LAK gives a neutral tantalum-on-niobium antisite in Ta2NbC3 (P-3m1, no. 164) (24-atom cell) a density of states N(E) averaged over approximately EF ± 0.4 eV of 0.292 states/eV per atom.
PET-OMat-S+D3(BJ) (machine-learned potential) predicts that the (11-20) facet of Cd3ZnSe2Te2 (P3m1, no. 156) (11.1 Å film) has a surface formation energy of 0.28 J/m^2.
HSE06@PBE gives InAlN2 (Pna21) a computed electronic band gap of 2.74 eV. Experiment gives Al0.5In0.5N (alloy, wurtzite, P63mc) an optical gap of 2.56 eV (film, sputtered on sapphire, degenerate n-type 10^20-10^21 cm-3, Burstein-Moss shifted).
PBEsol predicts that AlGaPAs (Pm, no. 6) has a V/N of 21.5 Å^3/atom.